TiN(001)/a-Ta2O5/TiN(001) MIM structure with 5.2 added oxygen atoms per nm², added O atom (bonded to 2 Ti at 1.81 to 1.82 Å with an angle of 102°; 1.8 Å into the amorphous Ta2O5 from the electrode's outer plane) at interstitial O (1.8 Å into the amorphous Ta2O5 from the electrode's outer plane) in a stack / LAK ΔSCF on r²SCAN geometries (remark: atoms' shifts narrowly missed their lab check; one small model of the interface; includes a wider rearrangement of the stack; atoms move off their sites; the oxide's binding energies are probably too high) / O 1s CEBE (zero at EF, scale calibrated to one measured line): 529.45 eV
4H-silicon carbide (space group P63mc), C_i–Mg_Si, quasi-cubic (k) Si site, total magnetic moment 0 μB for q = +2 and 1 μB for q = +1, metastable configuration for q = +2 / DD-r²SCAN (remark: it has rearranged away from the named sites; the same atoms are lower as another defect; such barriers missed their lab check, and real ones can be far lower) / ΔEb for hole capture, q = +1 (classical, from potential energy curves along the configuration coordinate): 0.01 eV / Marcus barrier for hole capture in charge state +1: 0.01 eV
hexagonal La2O3 (space group P-3m1), Bi on La's site, net spin 0 μB at charge 0 and 1 μB at charge -1, in a metastable form at charge 0 / DD-r²SCAN (remark: one charge is never the lowest (negative U); the host also self-traps holes; such values missed their lab check) / vertical emission energy for radiative capture of a hole by the defect in charge state -1: 2.96 eV
amorphous oxide of In and Ga in the atomic ratio 3:1, O atom (bonded to 3 In and 1 Ga; 2.69 Å from the defect) at an O vacancy holding one H (charge -1; as H on metal; the missing O was bonded to 2 In and 2 Ga; nearest metals Ga at 1.8 Å, In at 2.3 Å, In at 2.6 Å, Ga at 3.4 Å and Ga at 3.5 Å) / HSE06 on r²SCAN geometries (remark: such values missed their lab check; a learned potential made the glass; the structure isn't a minimum in HSE06; it may ionize in a larger cell; metals trap two of the electrons, and in HSE06 such forms are almost never as stable as charge +1; includes a lasting rearrangement of the glass) / electric quadrupole coupling constant C_Q of the O-17 nucleus: -4.34 MHz
orthorhombic (Pca2_1) ZrO2(001) ferroelectric capacitor with W(110) electrodes at zero bias, 8 cation planes thick, bcc W strained to fit the film, abrupt single-domain model, polarization counted from cubic fluorite, with 1 O added for each outermost cation at its top interface / r²SCAN+rVV10 (remark: not checked against measurements) / polarisation-induced change in mean electron barrier Δφn (both interfaces, up state minus down state): -0.53 eV / energy difference between polarization states (up minus down): -0.06 J/m2 / top-electrode voltage that equalises the energies of the two polarisation states (to first order): 0.06 V
amorphous oxide of In and Ga in the atomic ratio 1:2, Ga atom (with a share of the trapped electrons; neighbours O at 1.87, 1.99, 2.02 and 2.02 Å; nearest metal In at 2.96 Å; 1.79 Å from the defect) at an O vacancy (charge 0; the missing O was bonded to 3 In and 1 Ga; nearest metals Ga at 1.8 Å, In at 2.0 Å, In at 2.0 Å, In at 2.8 Å and In at 3.6 Å) / DFT (r2SCAN) (remark: such values missed their lab check; a learned potential made the glass; the sign means little, as η is near 1) / ⁷¹Ga quadrupole coupling C_Q (eQV_zz/h): 9.6 MHz / asymmetry parameter of the nuclear quadrupole interaction: 0.97
bare Ir(111), band of the symmetric Ir-Si stretch of SiH bonded to three Ir (mixed with the bend of IrH bonded to 9 Ir and Si; 2 modes per cell) at the reacting site after the step SiH2Cl* → SiH2* + Cl* (earlier: SiH2Cl2 dissociates at its bond to Cl), 1.0 nm² cell / rev-vdW-DF2 (remark: one H had left the Si atom beforehand, which the equation doesn't show; the product may have lower forms) / mean length of the bonds involved in the stretch: 2.332 Å
hydroxylated α-Al2O3(0001), with 15.3 bridging OH per nm², C atom (bonded to H and 2 C; one of 6 alike) of intact adsorbed Mg(EtCp)2, coverage 0.73 per nm² / r²SCAN+rVV10 (remark: partly dissociated, with a bond stretched by over 18%) / C–H bond length: 1.08 Å / shortest C–C bond length: 1.40 Å / upper end of the C–C bond-length range: 1.42 Å / vertical distance above the highest heavy atom of the adsorbate-free surface: 2.8 Å